Calculations on ordered CaHf0.5Zr0.5O3 in P21/c with DFT-r2SCAN yield a ΔEf of -3.62 eV atom⁻¹.
Calculations on GdCrO4 (gadolinium chromate(V)) in I41/amd with r2SCAN+U yield a theoretical specific capacity for lithium insertion of 96 mAh/g and a V_avg for Li intercalation of 2.49 V.
Calculations on Zr5ZnSb3 in P63/mcm with r2SCAN+rVV10 yield a ΔEf of -0.84 eV atom⁻¹.
Calculations on MgP4 (magnesium tetraphosphide) in P21/c with DFT-r2SCAN yield a mass per unit volume of 2.49 g/cc, an energy above the lowest-energy combination of other phases of -111 meV per atom and an atomization energy per atom of 3.45 eV atom⁻¹. In experiments on it, the density is 2.56 g/cm³ (CdP4 type, powder, directly measured density).
With DFT-r2SCAN, we obtain for YAlO3 (yttrium orthoaluminate) in P63cm a magnetization M of 0.00 Bohr magnetons per atom.
Calculations on Cs2KAlAs2 in Ibam with r2SCAN+rVV10 yield a magnetization M of 0.00 Bohr magnetons per atom.
With r2SCAN+rVV10, we obtain for Eu2InAlS5 in Cm a mass per unit volume of 4.60 g/cc, an energy above the lowest-energy combination of other phases of 60 meV per atom, an atomization energy per atom of 4.59 eV atom⁻¹ and a DOS(EF) of 0.16 per eV per atom.
With HSEsol, we obtain for KGeON in Pca21 a theoretical E_gap of 4.59 eV.
With DFT-r2SCAN, we obtain for BaMg2As2 in Pnma a magnetization M of 0.00 Bohr magnetons per atom.
With DFT-PBE, we obtain for BiRe2O6 in C2/c a theoretical E_gap of 0.00 eV.
Calculations on cotunnite-type stannous chloride with r2SCAN+rVV10 yield a G-modulus of 10 GPa and an E of 25 GPa.
Calculations on Zn3H2Cl4 in Fdd2 with DFT-HSE06 yield a theoretical min. direct gap of 6.05 eV.
Calculations on ZrPtSn in P-62c with DFT-r2SCAN yield a mean atomic volume of 19.6 Å3/atom.
Calculations on PbBi3O8 in C2 with DFT-r2SCAN yield a ΔEf of -0.97 eV atom⁻¹.
Calculations on Pb2Mg5Se7 in R-3m with DD-RSH-CAM with spin-orbit coupling yield a theoretical lowest direct band-to-band transition energy minus band gap in DD-RSH-CAM of 0.44 eV.
Calculations on BaVO3 in P4mm with r2SCAN+U yield a theoretical E_gap of 0.54 eV.
With r2SCAN+U, we obtain for Fe2ThO4 in I41/amd a mean atomic volume of 13.4 Å3/atom.
With DFT (LDA), we obtain for Pd3PbBiS2 in R-3m (compare: mixture) a LDA equilibrium volume of 19.73 Å3/atom and a formation energy in the local density approximation of -0.418 eV atom⁻¹.
With DFT-r2SCAN, we obtain for SrGeO3 (strontium germanate) in P212121 a magnetization M of 0.00 Bohr magnetons per atom.
Calculations on Cs2Ag2ZrTe4 in C222 with DFT-r2SCAN yield a G-modulus of 11 GPa and an E of 28 GPa.
Calculations on Sr3Bi2Fe2O9 in Aem2 with r2SCAN+U yield a magnetization M of 0.00 Bohr magnetons per atom.
With r2SCAN+U, we obtain for K3MnF6 in P21/c a mass per unit volume of 2.88 g/cc and an energy above the lowest-energy combination of other phases of -8 meV per atom.
With DFT-PBE, we obtain for MgNb3Ni2B4 in Pmmm a mean atomic volume of 11.6 Å3/atom.
With DFT-r2SCAN, we obtain for NpPt2Si2 in I4/mmm a magnetization M of 0.00 Bohr magnetons per atom.